DFT results

crystal  symmetry  case  functional  work function [eV]
Tm5Pb3Ge  P63/mcm  (10-11) surface  PBEsol  3.5
(1 1 0)-oriented Ag$_2$CaSi$_2$ surface  P4/nmm, No. 129  -  r2SCAN  4.0
(1 0 3)-oriented Ga$_2$Au$_2$Ba surface  I4/mmm, No. 139  -  r²SCAN+rVV10  3.5
(1 0 7)-oriented Zn$_2$Rb$_2$Sb$_2$I surface  I4/mmm, No. 139  -  r2SCAN  4.0
(1 0 1)-oriented Pt$_6$TiHf$_2$Mg$_3$ surface  I4/mmm, No. 139  -  r2SCAN  4.1
(1 2 0)-oriented Zr$_3$Li$_2$NaSe$_4$S$_2$ surface  Fddd, No. 70  -  r2SCAN  3.6
KIrO2  R-3m  (0001) surface  r2SCAN  2.0
(11$\bar{2}$0)-oriented AlGa$_4$Ni$_8$Mn$_2$Si surface  R$\bar{3}$m, No. 166  -  r2SCAN  4.8